amorphous Al2O3 surface bearing 7.2 OH groups per nm², reaction Mo(CO)6 → Mo(CO)5* + CO at a full inhibitor layer of benzenethiol (bound by PhSH + OH* → C6H5S* + H2O; 2.7 per nm²), 1.11 nm² cell, gas at 10 Pa
functional: transition-state theory on rev-vdW-DF2//r2SCAN+rVV10
remark: not checked against measurements; an unconfirmed saddle; one patch of a glass that a learned potential made; the slab has a lower form; with estimated vibrations
log10(net TOF / s⁻¹) at 150 °C, without competing reactions: -24.9
log10(net TOF / s⁻¹) at 250 °C, without competing reactions: -20.2
log10(net TOF / s⁻¹) at 350 °C, without competing reactions: -17.0

clean ruthenium (0001) surface, reaction MoCl5 → MoCl4* + Cl* at a full inhibitor layer of 3-hexyne (bound by hexyne → C6H9* + ½ H2; 3.2 per nm²), less one molecule per cell,, 1.57 nm² cell
functional: rev-vdW-DF2//r2SCAN+rVV10
remark: not checked against measurements; an unconfirmed saddle
transition-state energy referenced to the reactants at infinite separation: -1.65 eV
change in transition-state energy due to the inhibitor (inhibited − uninhibited, most favorable site on each): 3.43 eV

amorphous oxide with a metal composition of In:Ga:Zn = 2:1:1, Zn atom (bonded to 4 O; 2.76 Å from the defect) at an O vacancy (charge 0; the missing O was bonded to 1 Ga and 2 Zn; nearest metals Ga at 1.6 Å, Zn at 1.6 Å, Zn at 2.8 Å, Zn at 3.0 Å and Zn at 3.3 Å)
functional: r2SCAN
remark: such values missed their lab check; a learned potential made the glass
⁶⁷Zn C_Q: 19.8 MHz
electric field gradient asymmetry parameter: 0.75

gas-phase reaction SiHMe3 + HF → SiHMe2F + CH4
functional: CCSD(T)//PBE0-D3(BJ)
remark: not checked against measurements; the barrier from the reactants' complex may be much higher
enthalpy of activation at 298 K (one step, relative to separated reactants): 157.5 kJ mol⁻¹

TaSi2 (P6_222, #180), Ta on Si's site paired with one Si vacancy
functional: PBEsol
remark: the same calculation in r2SCAN missed its lab check on diffusion in compounds
effective defect formation energy in the stoichiometric compound at 300 °C: 3.91 eV

water-solvated [Ca(C3H2O4)(H2O)7] complex, square antiprismatic, singlet, ligand bound by 1 carboxyl O; ligand, in any protonation state: malonate
functional: B3LYP-D4/C-PCM with no outer waters
highest vibrational wavenumber in the harmonic approximation: 3847 1/cm

Si–H bond-breaking reaction between the F⁻ anion and Si(OH)3-H with water as solvent, 3 further explicit waters, etchant at 1 mol/L, associative path
functional: DLPNO-CCSD(T)/CBS//B3LYP-D4 plus ωB97M-V/SMD solvation
remark: this method missed its lab check
ΔG(separated reactants → reactant complex) at 25 °C: 14.8 kJ mol⁻¹
ΔG‡(TS1) vs. separated reactants (Si–F formation, 25 °C): 40.4 kJ mol⁻¹
ΔG for forming the first intermediate, an adduct, from the separate reactants at 25 °C: 29.8 kJ mol⁻¹
Gibbs free energy of TS2 (Si–H bond cleavage) relative to the separated reactants at 25 °C: 80.9 kJ mol⁻¹
ΔG of the second intermediate vs. separated reactants (bond broken, new group bound to the center, 25 °C): 56.6 kJ mol⁻¹
G(product complex) − G(separated reactants) at 25 °C: -61.3 kJ mol⁻¹

clean tungsten (110) surface, tetrakis(dimethylamido)hafnium adsorbed on a full inhibitor layer of iodoethane (bound by EtI → C2H4* + I* + ½ H2; 2.7 per nm²), 1.48 nm² cell
functional: r2SCAN+rVV10
remark: not checked against measurements
E_ads of the molecule (negative = bound): -0.82 eV

amorphous In-Ga oxide (In:Ga = 1:1), O atom (bonded to 1 In and 2 Ga; 1.89 Å from the defect) at interstitial H (charge +1; as a hydroxyl; nearest metals In at 2.7 Å, In at 2.7 Å, Ga at 2.8 Å, In at 2.8 Å and In at 2.9 Å)
functional: HSE06 on r2SCAN geometries
remark: such values missed their lab check; a learned potential made the glass; includes a lasting rearrangement of the glass
¹⁷O QCC (C_Q): 4.91 MHz

Hf in place of one Si atom 1.5 Å below the Si-terminated CoSi2(111) surface
functional: RPBE on rescaled rev-vdW-DF2 geometries
remark: the same calculation in rev-vdW-DF2 missed its lab check on pure metals; the thin clean slab is slightly more stable with its upper planes slid
E_sub (Hf replacing Si, solid Hf and Si as references): 0.40 eV
ΔE_seg (this site minus the equivalent site at 6.1 Å depth): -0.02 eV

monoclinic HfO2 (P21/c), As on Hf's site, charge -1, no free-carrier scattering, 1e20 defects/cm³, axes a < b < c
functional: PBEsol (partly with r2SCAN force constants) + T-matrix and Boltzmann transport
remark: the same calculation in r2SCAN missed its lab check on dopants that give free carriers; the defect's scattering is probably a little low; the host's anharmonic force constants fit less well than usual
lattice thermal conductivity κ_lat in the [100] direction at 300 K: 11.9 W/m-K
phonon thermal conductivity in the b direction at 300 K: 13.7 W/m-K
lattice thermal conductivity κL along c* at 300 K: 10.3 W/m-K

wurtzite GaN (P63mc), Br on N's site
functional: DD-RSH-CAM
remark: a further charge may be stable
highest stable charge state: 2 e
q_min (lowest stable charge state): 0.00 e

the gas-phase reaction Al(EtCp)Cl2 → AlCl2 + EtCp
functional: r2SCAN+rVV10//PBE0-D3(BJ)
remark: not checked against measurements
ΔH_rxn at 298 K: 317.5 kJ mol⁻¹

hydroxylated bixbyite In2O3(111), with 3.4 bridging OH per nm², N atom (in C6H6N; bonded to H and C, and to In of the surface) of the adsorbed product of the step OH* + aniline → NHPh* + H2O, coverage 0.56 per nm²
functional: PBEsol ΔSCF on r2SCAN+rVV10 geometries
remark: the product may have lower forms
N 1s binding energy (referenced to the vacuum level of the adsorbate-free surface, calibrated to one measured line): 401.95 eV

Cl_Ni substitution at the Σ3 (111)[1-10] STGB in CsCl-type NiAl, 7.04 solute atoms per nm²
functional: r2SCAN + Landauer transport
remark: this method missed its lab check on pure metals' clean boundaries; the solute changed the boundary's structure; the solute may have parted the grains; may not be converged
segregation-induced change in GB specific resistance: 13.7 fΩ m²
resistance-area product: 14.4 fΩ m²
mean probability of electron backscattering at the interface: 93.9 %
G/A (Landauer): 0.06541 ×10¹⁵ S/m²

Mo(cht)(CO)2* on a-Si3N4 (4.3 NH2 and 4.3 NH per nm²), formed via Mo(cht)(CO)3 → Mo(cht)(CO)2* + CO, reaction Mo(cht)(CO)2* + H2 → MoH(CO)2(cht·H)*, 1.16 nm² cell, gas at 10 Pa
functional: transition-state theory on HSE06-D3(BJ)//r2SCAN+rVV10
remark: not checked against measurements; a lower path may exist; its edge-sharing tetrahedra may be unusually reactive; one patch of a glass that a learned potential made; the product can fall back, so it assumes a further step that takes 1 s; the slab has a lower form
log10(net TOF / s⁻¹) at 150 °C, without competing reactions: -14.5
log10(net TOF / s⁻¹) at 250 °C, without competing reactions: -13.8
log10(net TOF / s⁻¹) at 350 °C, without competing reactions: -13.4
log10(net TOF / s⁻¹) at 450 °C, without competing reactions: -13.0

amorphous oxide with a metal composition of In:Ga:Zn = 4:1:1, O atom (bonded to 4 In; 3.74 Å from the defect) at interstitial H (charge -1; as H on metal; nearest metals In at 1.9 Å, In at 2.0 Å, Ga at 2.8 Å, In at 3.0 Å and In at 3.1 Å)
functional: LAK on r2SCAN geometries
remark: such values missed their lab check; a learned potential made the glass; usually not the lowest form at this charge
¹⁷O QCC (C_Q): -2.73 MHz

gaseous W(CO)5
functional: PBE0-D3(BJ)
shortest W-C distance, centre to ligand: 1.928 angstrom
longest W-C bond length, centre to ligand: 2.040 angstrom
intrinsic atomic orbital partial charge on the central tungsten: 0.23 e
q_Bader(W), central atom: 1.46 e

surface product of Mo(NMe2)4 + O-H* → O-Mo(NMe2)3* + NHMe2 on a-SiO2 with 4.1 OH sites per square nanometer, reaction Mo(NMe2)3* + H2 → MoH(NMe2)2* + HNMe2, 1.45 nm² cell
functional: optB88-vdW//r2SCAN+rVV10
remark: not checked against measurements; a structure isn't fully relaxed; one patch of a glass that a learned potential made; the slab has a lower form
transition-state energy referenced to the reactants at infinite separation: 0.99 eV
reaction energy from the separated reactants to the separated products: 0.98 eV
product desorption energy: 0.70 eV

the gas-phase dissociative electron attachment e⁻ + InMe3(NH3) → InMe2(NH3)⁻ (as loosely held pieces) + CH3
functional: r2SCAN-D4//ωB97X-D3(BJ)
remark: not checked against measurements
thermochemical threshold at 0 K: 1.69 eV

hydrolysis of the Ge–O bond in the GeO2 cluster model Ge(OH)F2-OGe(OH)3 by H2O in aqueous solution, 3 further explicit waters, in pure water, an alternative to the lowest path found, associative path
functional: ωB97M-V/C-PCM//B3LYP-D4
remark: this method missed its lab check
free energy of activation ΔG_act (25 °C, max. rise from reactants or any prior minimum): 33.4 kJ mol⁻¹

inverse spinel Zn2SnO4 (P4_122, #91), magnesium interstitial (Mg_i)
functional: HSE06 + a hydrogenic model with r2SCAN's band mass
remark: a lower state may be missing; the guest may have taken a host atom's site; the host's gap may be too narrow; this method missed its lab check
(2+/+) defect level above the top of the valence band: 3.22 eV
(2+/+) defect level below the bottom of the conduction band: 0.11 eV

adsorbed cyclo-CH(SiI2)CHCHCHCH on the Si-terminated (210) surface of TiSi (indexed with b < c < a)
functional: rev-vdW-DF2
remark: some starts fell apart, so it may be short-lived
adsorbate Si–C bond length: 1.94 angstrom
max. C-C bond length (adsorbate): 1.55 angstrom

[Si(C3H3O4)(OH)3(H2O)] = [Si(C3H2O4)(OH)3]⁻ + H2O + H⁺ in water, ligand, in any protonation state: malonate
functional: ωB97M-V/SMD//B3LYP-D4 with 12 explicit outer waters
remark: this method missed its lab check; the method's mean absolute error on like measurements is 1.6 log units
acid ionization constant (pK_a) at 25 °C: -0.3
ΔG° of reaction at 25 °C: -1.5 kJ mol⁻¹